Simulation summary

1. CaZn3O4 (space group Pm): DFT-r2SCAN formation enthalpy -1.95 eV atom⁻¹
2. orthorhombic In4As2Se3 (space group Imm2): r2SCANh calculated minimum vertical gap between the valence and conduction bands 1.01 eV, D_calc 5.24 g/cc
3. tetragonal Li3SbTe8 (space group I4/mmm): r2SCAN+rVV10 magnetization M 0.00 μB per atom
4. tetragonal SnCa4SeS4 (space group I4/m): DFT-r2SCAN calculated electronic band gap 1.42 eV